formula  space group  theory  ΔEf [eV/atom]
Y6ScAlN8  C2/m  PET-OMat-S (machine-learned potential)  -1.63